Formula, System, Functional, Remark, Result
a-SiO2 slab with 4.1 surface OH per nm², "reaction O-H* + Ru(EtCp)(NC4H4) → O-Ru(NC4H4)* + EtCpH (Ru(EtCp)(NC4H4) = (ethylcyclopentadienyl)(pyrrolyl)ruthenium), cell footprint 1.45 nm²", r2SCAN+rVV10, this method missed its lab check on barriers; a lower path may exist; one patch of a glass that a learned potential made; the reference surface relaxed to a lower form; the slab has a lower form, energy of the transition state with respect to the separated reactants 0.42 eV
amorphous InGaZnO4 (cooled at 3 K/ps), "O atom (bonded to 1 In and 2 Ga at 1.82 to 2.23 Å), defect-free, quenched sample 4", LAK on r2SCAN geometries, such values missed their lab check; a learned potential made the glass, ¹⁷O quadrupole coupling C_Q (eQV_zz/h) 5.04 MHz